| Formula | Space group | Method | Remark | Energy of mixing from Sb4As2Se3 and Sb4As2S3 in the C2/m structure [meV/atom] |
|---|---|---|---|---|
| monoclinic As2 S2 Sb4 Se1 | #12 | DFT-PBEsol | doubtful: the cell and its end members may not have kept one structure | 3.011 |